First-principles data

r2SCAN gives Sr3Pd3Al (C2/m, monoclinic) a (ρλ)_max (worst transport axis) of 37.5 ×10⁻¹⁶ Ω m².

r2SCAN gives Ba2Mg4Ge3Bi (P-4m2) an abs. cross section per particle volume (small sphere in water, 400–700 nm) of 10 μm²/μm³ and an abs. cross section per particle volume (small sphere in water, 700–1350 nm) of 8.7 μm²/μm³.

r2SCAN predicts that Y5Sn2Ge2 (Cmce, orthorhombic) has a Fermi-level DOS including spin-orbit effects of 0.36 per eV per atom.

r2SCAN gives MoCoNi2 (I-4m2, tetragonal) an enthalpy of formation of 0.03 eV atom⁻¹.

r2SCAN predicts that DyMoO4Br (P-1, triclinic) has a Bader volume averaged over Dy sites of 13.9 Å3, a Bader volume averaged over Mo sites of 10.7 Å3, a Bader volume averaged over O sites of 15.8 Å3 and a Bader volume averaged over Br sites of 35.2 Å3.

r²SCAN + spin-orbit coupling predicts that LiClO4·3H2O (P63mc) has a spin splitting of the valence band of 0.00 meV and a spin-orbit-induced spin splitting in the conduction band of 0.00 meV.

r2SCAN gives RuRhInSn (Pmmm, orthorhombic) an unscreened free-carrier plasma energy ħω_p of 4.22 eV, a minimum Drude plasma frequency over polarization directions of 3.90 eV, a lowest volume plasmon energy E_p of 16.61 eV, a solar energy absorption of an opaque layer of 47 %, a luminous transmittance of a 10 nm thick film of 26 % and a width of the hyperbolic region of 0.00 eV.

r²SCAN+rVV10 gives Ba2IrAl (R3m, rhombohedral) an electric field gradient V_zz at Al of 3.39 ×10²¹ V/m², an asymmetry parameter η of the Al EFG tensor of 0.00, an Al quadrupolar coupling magnitude of 12.0 MHz and a maximum aluminum nuclear quadrupole resonance (NQR) frequency of 3.60 MHz.

r2SCAN predicts that Mg5Bi (R32, rhombohedral) has a Bader volume averaged over Mg sites of 18.0 Å3 and a Bader volume averaged over Bi sites of 53.2 Å3.

r2SCAN gives Sc3ZrAl2 (P4/mmm) a perceptual lightness L* of 79, a CIE a* of 2, a CIELAB b* (+ yellow, − blue) of 1 and a chroma in the CIE L*a*b* colour space of 2.

HSE06 gives LiRhI4 (C2/m) a theoretical electronic band gap of 1.34 eV.

r2SCAN predicts that BaNb4O5F (P4/mmm, tetragonal) has an unscreened free-carrier plasma energy ħω_p of 3.02 eV, a minimum Drude plasma frequency over polarization directions of 0.41 eV, a lowest volume plasmon energy E_p of 2.50 eV, an interband transition threshold of 0.65 eV, a width of the transparency window above the plasmon of 0.00 eV and a solar energy absorption of an opaque layer of 58 %.

r²SCAN+rVV10 gives C14H20N2O2 (P21) a C 2p orbital occupancy per atom of 2.8, a mean energy of the filled carbon 2p states measured from the valence band edge of -5.50 eV, a H 1s orbital occupancy per atom of 0.7, a mean energy of the filled hydrogen 1s states measured from the valence band edge of -5.77 eV, an O 2p orbital occupancy per atom of 4.7 and a mean energy of the filled oxygen 2p states measured from the valence band edge of -3.96 eV.

r2SCAN gives ZrSnS2 (P63/mmc) an ε′(633 nm) of 1.6 and an imaginary dielectric function ε_2(633 nm) of 7.9.

r2SCAN predicts that BaAu4In2 (I4/mcm, tetragonal) has an abs. cross section per particle volume (small sphere in water, 400–700 nm) of 19 μm²/μm³ and an abs. cross section per particle volume (small sphere in water, 700–1350 nm) of 6.9 μm²/μm³.

r²SCAN+U predicts that YCrMoO6 (P-31c) has a bulk modulus K of 164 GPa.

HSE06 gives Cs2NiO2 (I4/mmm, tetragonal) a largest absolute integrated magnetization in any Ni atomic sphere of 1.41 Bohr magnetons and a largest absolute integrated magnetization in any O atomic sphere of 0.26 Bohr magnetons.

r2SCAN predicts that Rb3Ac3HfO8 (R-3m, rhombohedral) has an enthalpy of formation of -2.94 eV atom⁻¹.

r2SCAN predicts that ZrTa2Nb3 (P4/mmm) has a perceptual lightness L* of 77, a CIE a* of 7, a CIELAB b* (+ yellow, − blue) of 3 and a chroma in the CIE L*a*b* colour space of 8.

r2SCAN gives the 193Ir Mössbauer resonance in ScTiIr2 (P4/mmm, tetragonal) a δ_IS (Ir, rel. to Ir metal) of 1.28 mm/s.

r2SCAN predicts that Na2BeH4 (Pnma, orthorhombic) has an electron effective mass m_n* (density of states) of 1.2 m_0, a conduction-band effective DOS at room temperature of 3.2e+19 per cm³, an energy offset of the second conduction band from the first of 0.00 eV, a hole mass of 2.4 m_0, a hole density-of-states effective mass of 4.2 m_0 and an effective density of states at the valence band edge at room temperature of 2.2e+20 per cm³.

r2SCAN gives Ti5As3 (Pnma, orthorhombic) a stiffness coefficient c44 of 51.4 GPa, a stiffness coefficient c55 of 62.2 GPa and a stiffness coefficient c66 of 78.7 GPa.

r2SCAN gives Ba2Pd3As (Pmm2, orthorhombic) a V/N of 26.2 Å^3/atom.

r2SCAN predicts that Y4IrAl (F-43m, cubic) has an enthalpy of formation of -0.57 eV atom⁻¹.

r2SCAN gives Ra4AcIr3O12 (C2/m, monoclinic) a magnetic moment per atom of 0.00 μ_B/atom.

r2SCAN predicts that Cs3Bi(AsO4)2 (P-3m1) has an electron effective mass m_n* (density of states) of 0.63 m_0, a conduction-band effective DOS at room temperature of 1.3e+19 per cm³, an energy offset of the second conduction band from the first of 1.62 eV, a hole mass of 1.8 m_0, a hole density-of-states effective mass of 2.6 m_0 and an effective density of states at the valence band edge at room temperature of 1.1e+20 per cm³.

r2SCAN gives YbNi2H6 (P6/mmm) an unscreened plasma frequency of 2.35 eV, a v_F,rms of 1.69 ×10⁵ m/s, an interconnect figure of merit ρλ of 22.9 ×10⁻¹⁶ Ω m², an ω_p,min of 2.27 eV, a maximum plasma frequency of 2.48 eV and a ρλ product along the best axis of 21.7 ×10⁻¹⁶ Ω m².

r2SCAN predicts that LiPaNSe (R-3m, rhombohedral) has an E(VB) − E(VB−1) in the spin channel of the valence-band maximum of 2.19 eV.

r²SCAN+U predicts that FeVF6 (R-3, rhombohedral) has an iron site moment of 4.08 Bohr magnetons, a vanadium site moment of -1.48 Bohr magnetons and a fluorine site moment of 0.07 Bohr magnetons.

r²SCAN+rVV10 shifted to the HSE06 gap gives Ba4AgGaS6 (P21/c) a static refractive index n(0) of 2.26, a high-frequency dielectric constant of 5.12, a refractive index at 589 nm of 2.37, a zero-frequency electronic birefringence Δn(0) of 0.044, an optical anisotropy Δn (589 nm) of 0.060 and a constringence of 15.

r2SCAN gives Zr3Pt4Si4 (Immm, orthorhombic) a Fermi-level DOS including spin-orbit effects of 0.18 per eV per atom and a cohesive energy including spin-orbit coupling of 6.17 eV atom⁻¹.

r2SCAN gives RbBi(SCN)4 (P21212) a stiffness coefficient c11 of 17.7 GPa, a stiffness coefficient c12 of 10.6 GPa, a stiffness coefficient c13 of 5.8 GPa, a stiffness coefficient c22 of 41.7 GPa, a stiffness coefficient c23 of 0.4 GPa and a stiffness coefficient c33 of 22.1 GPa.